Calculated properties

| Compound | Symmetry | Case | Method | Remark | Direction-independent on-site spring constant k of lead [eV/Å²] |
|---|---|---|---|---|---|
| diamond-cubic Ge | Fd-3m | Pb on Ge's site, neutral | PBEsol | the host's gap nearly or wholly closes in this functional | 10.1 |